Calculated properties

crystal; system; method; remark; result
Nb-substituted β-Ga2O3 (C2/m, Nb on Ga sites, Nb/(Nb+Ga) = 4.17 at.%, 1.6×10²¹ cm⁻³); periodic array of neutral dopants, site beside 6 O, at the undoped r2SCAN lattice, site symmetry m; DFT (r2SCAN); not checked against measurements; "⟨dNN⟩ around Nb 2.095 Å; shortest nearest-neighbour bond length at the niobium atom 2.005 Å; longest Nb nearest-neighbor bond length 2.167 Å; off-centre displacement of niobium 0.05 Å; magnetic moment per impurity atom 1.66 μ_B; average first-shell distance around the replaced atom in the undoped lattice 1.998 Å"
substitutionally doped 2H-WS2 (P63/mmc, Nb on W, site fraction 12.5%, N_Nb = 2.3×10²¹ cm⁻³); bulk layered crystal, periodic array of neutral dopants, at the undoped r2SCAN+rVV10 lattice, site symmetry -6m2; r²SCAN+rVV10; not checked against measurements; "⟨dNN⟩ around Nb 2.434 Å; off-centre displacement of niobium 0.00 Å; average first-shell distance around the replaced atom in the undoped lattice 2.409 Å"
2H-MoSe2 (P63/mmc) with Nb on 4.17% of the Mo sites (6.7×10²⁰ cm⁻³); bulk layered crystal, periodic array of neutral dopants, at the undoped r2SCAN+rVV10 lattice, site symmetry -6m2; r²SCAN+rVV10; not checked against measurements; "⟨dNN⟩ around Nb 2.567 Å; off-centre displacement of niobium 0.00 Å; average first-shell distance around the replaced atom in the undoped lattice 2.530 Å"
substitutionally doped 2H-WSe2 (P63/mmc, Nb on W, site fraction 12.5%, N_Nb = 2.0×10²¹ cm⁻³); bulk layered crystal, periodic array of neutral dopants, at the undoped r2SCAN+rVV10 lattice, site symmetry -6m2; r²SCAN+rVV10; not checked against measurements; "⟨dNN⟩ around Nb 2.562 Å; off-centre displacement of niobium 0.00 Å; average first-shell distance around the replaced atom in the undoped lattice 2.533 Å"